According to harmonic transition-state theory on r²SCAN+rVV10//rev-vdW-DF2, the elementary step Al(C₂H₅)I* + * → Al(C₂H₅)* + I* on Al₃Ta(110) with Al termination (remark: the same calculation in rev-vdW-DF2 missed its lab check on barriers; the saddle has no imaginary mode on a rigid slab) has a log10 of the forward rate constant in s⁻¹ (200 °C) of 9.2, a log10 of the forward rate constant in s⁻¹ (300 °C) of 9.8, a log10 of the forward rate constant in s⁻¹ (400 °C) of 10.2 and a log10 of the backward rate constant in s⁻¹ (300 °C, per site at unit coverages) of 12.8.
According to r²SCAN-D4//ωB97X-D3(BJ), the protonolysis reaction MoCl₄ + (CH₃)₂NNH₂ → Mo(CH₃N(CH₃)NH)Cl₃ + HCl in the gas phase (remark: the same calculation in ωB97M-V missed its lab check on activation energies; the saddle lies below the separated products) has an activation enthalpy at 298 K (from separated reactants, triplet path) of -29.6 kJ/mol.
At the ωB97M-V//ωB97X-D3(BJ) level, the gas-phase dissociative ionization e⁻ + AlCl2(NHMe) → AlCl2 + NHMe⁺ (rearranged) + 2 e⁻ (remark: not checked against measurements) shows a thermochemical threshold energy at 0 K of 10.26 eV.
According to HSE06, Ni replacing Hf in m-HfO₂ (lowest-energy structure taken separately for each charge) (remark: the spin is unsure; the supercell may bias an open shell's anisotropy; not checked against measurements) has a lowest principal value of the elastic dipole (positive if it expands the crystal) (charge -1, Fermi level at the valence band top) of -9.4 eV, a middle principal value of the elastic dipole (positive if it expands the crystal) (charge -1, Fermi level at the valence band top) of -2.4 eV and a highest principal value of the elastic dipole (positive if it expands the crystal) (charge -1, Fermi level at the valence band top) of 0.1 eV.
According to r²SCAN-D4//ωB97X-D3(BJ), the gas-phase dissociative electron attachment e⁻ + CClI → CCl + I⁻ (remark: not checked against measurements) has a thermochemical threshold energy at 0 K of -0.98 eV.
At the ωB97M-V//ωB97X-D3(BJ) level, the addition reaction MoOF₄ + H₂O → Mo(OH)₂F₄ in the gas phase (remark: not checked against measurements) shows a reaction enthalpy at 298 K of 43.5 kJ/mol, a Gibbs energy of reaction at 100 °C and 1 bar of 97.3 kJ/mol, a Gibbs energy of reaction at 200 °C and 1 bar of 111.4 kJ/mol, a Gibbs energy of reaction at 300 °C and 1 bar of 125.3 kJ/mol and a Gibbs energy of reaction at 400 °C and 1 bar of 138.9 kJ/mol.
According to scalar-relativistic r²SCAN, an isolated neutral Na–Cs atom pair (lowest electronic state found, positive when Cs carries the partial positive charge) has a dipole moment (0.6 Å apart) of 4.08 D, a dipole moment (0.7 Å apart) of 4.98 D, a dipole moment (0.8 Å apart) of 5.21 D, a dipole moment (0.9 Å apart) of 4.83 D, a dipole moment (1 Å apart) of 4.36 D and a dipole moment (1.1 Å apart) of 4.02 D.
According to PBEsol, a 2-atom tantalum cluster on the bare (001) face of β-Mo₂N (lowest-energy structure found, unreacted with the surface) (remark: the same calculation in r2SCAN+rVV10 missed its lab check; rests on an intact structure that is metastable against reacting with the surface) has a binding energy per atom against isolated adatoms (positive if bound) of 0.22 eV, an energy to detach one atom as an isolated adatom of 0.43 eV, an energy per atom relative to the bulk metal of 1.65 eV and a binding energy per atom against free atoms (positive if bound) of 7.28 eV.
At the rev-vdW-DF2 level, EtCpH adsorbed on Ni/Si-terminated NiSi(111) (EtCpH: 1-ethylcyclopentadiene) shows a shortest bond from adsorbate C to surface Si of 1.94 Å, a shortest bond from adsorbate C to surface Ni of 2.18 Å and a longest C-C bond length within the adsorbate of 1.55 Å.
At the PBEsol on rescaled r²SCAN geometries level, an additional Cl atom in a-Ta₃₆Si₁₄N₅₀ (in one cell, at the highest saddle of the easiest endless path, with nearby atoms Si 2.12, N 2.29, Ta 2.45, Ta 2.85, Ta 3.09 Å away, without zero-point energy) (remark: not checked against measurements; the glass itself settled at a site, which makes this unsure; for H in metallic glasses such barriers are mostly above the measured ones; a learned potential made the glass) shows an activation energy of diffusion of 3.84 eV.
According to B3LYP-D4/C-PCM with no outer waters, CrO₃Cl₂²⁻ (aq) (trigonal-bipyramidal coordination, total spin 0) has a highest harmonic wavenumber of 976 cm-1.
According to LAK on r²SCAN geometries, bulk SiGe (F-43m) in which 1.56% of the silicon sites are occupied by carbon (impurity density 3.7×10²⁰ cm⁻³) (ordered alloy supercell, periodic charge-neutral doping, pristine r2SCAN lattice constants, SOC not included) (remark: the same calculation in HSE06 missed its lab check; other states lie between the host-like edges) has a computed change in the band gap on doping (between the host-like band edges) of -0.006 eV.
At the ωB97M-V/SMD//B3LYP-D4 level, the aqueous cleavage of the Si-P bond of SiH2(OH)-PH2 (a cluster model of phosphorus-doped silicon) by water (direct mechanism in pure water, no adduct, 3 extra explicit H2O, alternative to the lowest-energy path found) (remark: this method missed its lab check; rough, as a constrained structure stands in for a saddle) shows a Gibbs energy barrier at 25 °C (largest rise from the reactants or any minimum reached first) of 116.6 kJ/mol.
At the PBEsol + Boltzmann transport with a constant relaxation time level, intermetallic Zr₃Al₂ (#136) (cell and coordinates from the r²SCAN meta-GGA) (remark: the same calculation in r2SCAN missed its lab check on Hall coefficients for a constant mean free path; so anisotropic that a polycrystal's value can lie far from the mean) shows an ordinary weak-field Hall coefficient at 295 K (negative if electron-like) (field along a) of 1.71 ×10⁻¹⁰ m³/C, an ordinary weak-field Hall coefficient at 295 K (negative if electron-like) (field along c) of 3.44 ×10⁻¹⁰ m³/C and an ordinary weak-field Hall coefficient at 295 K (negative if electron-like) (averaged over directions) of 2.28 ×10⁻¹⁰ m³/C.
According to rev-vdW-DF2//r²SCAN+rVV10, the reaction Hf(NMe2)4 → C8H23HfN4* + H* (by C-H scission; Hf(NMe2)4 = tetrakis(dimethylamido)hafnium) at a full inhibitor layer of butylamine (bound by BuNH2 → C4H10N* + ½ H2; 6.1 per nm²) on bare W(110) surface (slab cell with a surface area of 1.48 nm²) (remark: not checked against measurements; from a constrained structure, not a true saddle; the inhibitors move aside, over an unknown barrier) has a transition-state energy (relative to the separated reactants) of 6.76 eV, an activation barrier (from the adsorbed state) of 7.28 eV and a shift of the transition-state energy by the inhibitor (inhibited less uninhibited surface, each at its best site) of 9.80 eV.
At the r²SCAN ΔSCF on r²SCAN+rVV10 geometries level, a surface Al atom (bonded to F and 4 O, and to P of the adsorbate; 1.8 Å below the adsorbate-free surface's top heavy atom) beside intact adsorbed PH3 on amorphous Al₂O₃ bearing 7.2 fluorine atoms per square nanometer (at a coverage of 0.90/nm²) (remark: its lab check passed, but had no case like this; one small patch, and a learned potential made the glass; the surface is metastable, as it has a lower form; its calibration, in a metal, may not carry over) shows a core-level Al 2p3/2 binding energy (from the vacuum level of the adsorbate-free surface, calibrated to one measured line) of 81.72 eV.